Calculated properties

Q: What does r2SCAN ΔSCF on r2SCAN+rVV10 geometries give for a Hf atom (in Cl2HHfO; bonded to O and 2 Cl, and to 2 O of the surface) of the adsorbed product of the step O-HfCl3* + H2O → O-HfCl2(OH)* + HCl (earlier: HfCl4 binds at O-H and loses Cl as HCl) on amorphous HfO2 with 6.7 OH per nm² (coverage 0.84 per nm²) (remark: its lab check passed, but had no case like this; one small patch, and a learned potential made the glass; the product may have lower forms; less sure for a transition metal in a compound)?
A: The EB(Hf 4f7/2) − EB(substrate Hf 4f7/2) is 0.74 eV, the Hf 4f7/2 XPS shift due to initial-state effects, measured from the substrate's own peak is 0.31 eV and the Hf 4f7/2 XPS shift due to final-state effects, measured from the substrate's own peak is 0.43 eV.